First-principles data

Calculations on the etch step (*O)2SiF2 + Cl2(g) → (*O)SiClF2 + *OCl (Cl2 breaking the Si-O back bond) on OH-terminated α-quartz SiO$_{2}$(0001) (geminal silanols, 9.7 OH/nm²) (simulation cell of 1.44 nm²) with HSE06-D3(BJ)//r²SCAN+rVV10 with a ωB97M-V cluster correction (remark: r2SCAN+rVV10 missed its lab check on barriers; a ligand bridges two atoms, which the equation doesn't show; a lower path may exist) yield a reverse barrier height of 0.81 eV. Calculations on the etch step (*Si)2(*SiH)Si(OH) + HBr(g) → (*Si)2(*SiH)SiBr + H2O(g) (HBr replacing OH) on (2×1)-reconstructed Si(100) with OH/H-capped dimers (one of each per dimer), every OH on the same side of the row (surface area of 1.18 nm² per cell) with RPBE//r²SCAN+rVV10 (remark: r2SCAN+rVV10 missed its lab check on barriers; a higher saddle may lie on the way; the saddle covers only a later part of the step; the saddle covers only part of the step) yield a reverse reaction barrier with the products still adsorbed of 0.81 eV.